Calculated properties

formula; symmetry; case; method; remark; average DOS within approximately ±0.2 eV of the Fermi level [states/eV per atom]
AlGa2Zr; I-4m2; (1 0 0) surface plane, 3.9 Å thick; MS-B86bl; doubtful; 0.462
Co3Ta2Si; P63/mmc; (10-10) surface plane, 4.2 Å thick; GGA-PBEsol; -; 1.450